Computed values

Ba2ZrTiO6 (barium zirconium titanium oxide) (P4/mmm), +3% uniaxial strain along [001] by DFT-r2SCAN (remark: doubtful) => CBM effective mass 0.74 m₀
PtKCsCl3Br3 (R3m) by DFT-r2SCAN => CBM effective mass 0.67 m₀
Sn3SiO8 (Cmmm) by DFT-PBE => CBM effective mass 0.20 m₀
ZrMoO5 (zirconium molybdenum oxide) (Pm), +2% biaxial strain in the (010) plane by DFT (LDA) (remark: doubtful) => CBM effective mass 0.66 m₀
Ti2SiGeO8 (Immm) by DFT-r2SCAN => CBM effective mass 0.75 m₀
LiOH (P4/nmm), -2% biaxial strain in the (001) plane by r2SCAN+D4 => CBM effective mass 0.68 m₀
TiSi2O6 (C222), +1.5% biaxial strain in the (001) plane, other dimensions held by DFT-PBEsol (remark: doubtful) => CBM effective mass 2.87 m₀
CaMg3H8 (calcium magnesium hydride) (Immm) by PBE+D3(BJ) => CBM effective mass 0.67 m₀